{"formula": "gaseous TiH2F2", "case": "name: difluorodihydridotitanium", "xc": "ωB97M-V//ωB97X-D3(BJ)", "H 1s share of the orbital emptied by vertical ionization [%]": 57, "Ti 3d share of the orbital emptied by vertical ionization [%]": 36, "share of the orbital emptied by vertical ionization that lies outside the free atoms' occupied shells [%]": 4, "root-mean-square radius of the orbital emptied by vertical ionization [Å]": 1.5}
{"formula": "gaseous AlH3(NCMe)", "case": "name: (acetonitrile)trihydridoaluminium", "xc": "ωB97M-V//ωB97X-D3(BJ)", "H 1s share of the orbital emptied by vertical ionization [%]": 69, "Al 3p share of the orbital emptied by vertical ionization [%]": 25, "root-mean-square radius of the orbital emptied by vertical ionization [Å]": 1.8}
{"formula": "gaseous HfHCl3", "case": "name: trichlorohydridohafnium", "xc": "ωB97M-V//ωB97X-D3(BJ)", "H 1s share of the orbital emptied by vertical ionization [%]": 60, "Hf 5d share of the orbital emptied by vertical ionization [%]": 22, "Hf 6s share of the orbital emptied by vertical ionization [%]": 8, "Cl 3p share of the orbital emptied by vertical ionization [%]": 6, "share of the orbital emptied by vertical ionization that lies outside the free atoms' occupied shells [%]": 4, "root-mean-square radius of the orbital emptied by vertical ionization [Å]": 1.3}
{"formula": "gaseous AlH2F", "case": "name: fluorodihydridoaluminium", "xc": "ωB97M-V//ωB97X-D3(BJ)", "H 1s share of the orbital emptied by vertical ionization [%]": 70, "Al 3p share of the orbital emptied by vertical ionization [%]": 18, "F 2p share of the orbital emptied by vertical ionization [%]": 8, "root-mean-square radius of the orbital emptied by vertical ionization [Å]": 1.7}
{"formula": "gaseous AlH3", "case": "name: aluminium trihydride", "xc": "ωB97M-V//ωB97X-D3(BJ)", "H 1s share of the orbital emptied by vertical ionization [%]": 71, "Al 3p share of the orbital emptied by vertical ionization [%]": 25, "share of the orbital emptied by vertical ionization that lies outside the free atoms' occupied shells [%]": 4, "root-mean-square radius of the orbital emptied by vertical ionization [Å]": 1.6}
{"formula": "gaseous InH3(py)", "case": "name: trihydrido(pyridine)indium", "xc": "ωB97M-V//ωB97X-D3(BJ)", "H 1s share of the orbital emptied by vertical ionization [%]": 66, "In 5p share of the orbital emptied by vertical ionization [%]": 27, "root-mean-square radius of the orbital emptied by vertical ionization [Å]": 1.9}
{"formula": "gaseous ScH3", "case": "name: scandium trihydride", "xc": "ωB97M-V//ωB97X-D3(BJ)", "H 1s share of the orbital emptied by vertical ionization [%]": 75, "Sc 3d share of the orbital emptied by vertical ionization [%]": 18, "share of the orbital emptied by vertical ionization that lies outside the free atoms' occupied shells [%]": 7, "root-mean-square radius of the orbital emptied by vertical ionization [Å]": 1.7}
{"formula": "gaseous YHCl2", "case": "name: dichlorohydridoyttrium", "xc": "ωB97M-V//ωB97X-D3(BJ)", "H 1s share of the orbital emptied by vertical ionization [%]": 67, "Y 4d share of the orbital emptied by vertical ionization [%]": 10, "Y 5s share of the orbital emptied by vertical ionization [%]": 9, "Cl 3p share of the orbital emptied by vertical ionization [%]": 8, "share of the orbital emptied by vertical ionization that lies outside the free atoms' occupied shells [%]": 5, "root-mean-square radius of the orbital emptied by vertical ionization [Å]": 1.5}
{"formula": "gaseous YH(OMe)2", "case": "name: hydridodimethoxoyttrium", "xc": "ωB97M-V//ωB97X-D3(BJ)", "H 1s share of the orbital emptied by vertical ionization [%]": 68, "Y 5s share of the orbital emptied by vertical ionization [%]": 11, "O 2p share of the orbital emptied by vertical ionization [%]": 10, "Y 4d share of the orbital emptied by vertical ionization [%]": 6, "share of the orbital emptied by vertical ionization that lies outside the free atoms' occupied shells [%]": 4, "root-mean-square radius of the orbital emptied by vertical ionization [Å]": 1.7}
{"formula": "gaseous AlH3(NEtMe2)", "case": "name: (ethyldimethylamine)trihydridoaluminium (DMEAA)", "xc": "ωB97M-V//ωB97X-D3(BJ)", "H 1s share of the orbital emptied by vertical ionization [%]": 70, "Al 3p share of the orbital emptied by vertical ionization [%]": 25, "root-mean-square radius of the orbital emptied by vertical ionization [Å]": 1.8}
{"formula": "gaseous HfH2Cl2", "case": "name: dichlorodihydridohafnium", "xc": "ωB97M-V//ωB97X-D3(BJ)", "H 1s share of the orbital emptied by vertical ionization [%]": 65, "Hf 5d share of the orbital emptied by vertical ionization [%]": 26, "share of the orbital emptied by vertical ionization that lies outside the free atoms' occupied shells [%]": 5, "root-mean-square radius of the orbital emptied by vertical ionization [Å]": 1.7}
{"formula": "gaseous LaH(vinyl)2", "case": "name: hydridodivinyllanthanum", "xc": "ωB97M-V//ωB97X-D3(BJ)", "H 1s share of the orbital emptied by vertical ionization [%]": 61, "La 5d share of the orbital emptied by vertical ionization [%]": 20, "C 2p share of the orbital emptied by vertical ionization [%]": 7, "La 6s share of the orbital emptied by vertical ionization [%]": 5, "root-mean-square radius of the orbital emptied by vertical ionization [Å]": 1.6}
{"formula": "gaseous AlH3(SMe2)", "case": "name: (dimethyl sulfide)trihydridoaluminium", "xc": "ωB97M-V//ωB97X-D3(BJ)", "H 1s share of the orbital emptied by vertical ionization [%]": 67, "Al 3p share of the orbital emptied by vertical ionization [%]": 24, "S 3p share of the orbital emptied by vertical ionization [%]": 4, "share of the orbital emptied by vertical ionization that lies outside the free atoms' occupied shells [%]": 4, "root-mean-square radius of the orbital emptied by vertical ionization [Å]": 1.9}
{"formula": "gaseous ScH(OMe)2", "case": "name: hydridodimethoxoscandium", "xc": "ωB97M-V//ωB97X-D3(BJ)", "H 1s share of the orbital emptied by vertical ionization [%]": 68, "Sc 4s share of the orbital emptied by vertical ionization [%]": 12, "Sc 3d share of the orbital emptied by vertical ionization [%]": 8, "O 2p share of the orbital emptied by vertical ionization [%]": 7, "share of the orbital emptied by vertical ionization that lies outside the free atoms' occupied shells [%]": 5, "root-mean-square radius of the orbital emptied by vertical ionization [Å]": 1.5}
{"formula": "gaseous BH3(CO)", "case": "name: carbonyltrihydridoboron", "xc": "ωB97M-V//ωB97X-D3(BJ)", "H 1s share of the orbital emptied by vertical ionization [%]": 48, "B 2p share of the orbital emptied by vertical ionization [%]": 36, "O 2p share of the orbital emptied by vertical ionization [%]": 7, "share of the orbital emptied by vertical ionization that lies outside the free atoms' occupied shells [%]": 7, "root-mean-square radius of the orbital emptied by vertical ionization [Å]": 1.4}
{"formula": "gaseous YH(vinyl)2", "case": "name: hydridodivinylyttrium", "xc": "ωB97M-V//ωB97X-D3(BJ)", "H 1s share of the orbital emptied by vertical ionization [%]": 48, "C 2p share of the orbital emptied by vertical ionization [%]": 30, "Y 4d share of the orbital emptied by vertical ionization [%]": 11, "root-mean-square radius of the orbital emptied by vertical ionization [Å]": 2.1}